{"compound": "chalcopyrite ZnSiAs2", "space_group": "I-42d", "method": "HSE06 with spin-orbit coupling where it matters, averaged at 300 K, over all directions", "⟨mh*⟩ (HSE06) [mₑ]": 0.36}